With SCAN, we obtain for Ru4Al3Sn in Im-3m (remark: doubtful: it includes the strain energy of another functional's geometry) a mixing energy relative to RuAl and RuSn in the Pm-3m structure of -2.088 meV per atom.